Calculated properties

Nb4N3 (I4/mmm), Ga solute, rich limits set by the pure elements or spontaneous vacancies, ignoring other compounds by PBEsol on r2SCAN geometries (remark: the same calculation in r2SCAN missed its lab check) => equilibrium activation energy of diffusion by Nb vacancies, from its most stable site (Nb-rich) 5.41 eV, equilibrium activation energy of diffusion by Nb vacancies, from its most stable site (N-rich) 3.37 eV